TiTaW (space group P3m1, #156) was studied in EAM (force field), where its elastic constant C44 equals 59.97 GPa, its Poisson's ratio (Hill average) equals 0.309, its longitudinal speed of sound in a polycrystal equals 4.570 km/s, its transverse speed of sound in a polycrystal equals 2.402 km/s and its elastic Debye temperature equals 309.4 K.
Within MACE-MPA-0 (machine-learned potential), Sc6Sn2O (space group P-3m1, #164) is found to have an elastic constant C44 of 43.19 GPa, a Poisson's ratio (Hill average) of 0.259, a longitudinal speed of sound in a polycrystal of 5.336 km/s, a transverse speed of sound in a polycrystal of 3.045 km/s and an elastic Debye temperature of 370.8 K.
Ba2TeH2 (space group I4/mmm) was studied in DFT-PBEsol, where its elastic constant C44 equals 18.24 GPa, its Poisson's ratio (Hill average) equals 0.272, its longitudinal speed of sound in a polycrystal equals 3.342 km/s, its transverse speed of sound in a polycrystal equals 1.871 km/s and its elastic Debye temperature equals 210.0 K.
Within MACE-MPA-0 (machine-learned potential), Mg7In2 (space group P-31m, #162) is found to have an elastic constant C44 of 12.70 GPa, a Poisson's ratio (Hill average) of 0.346, a longitudinal speed of sound in a polycrystal of 4.114 km/s, a transverse speed of sound in a polycrystal of 1.996 km/s and an elastic Debye temperature of 233.4 K.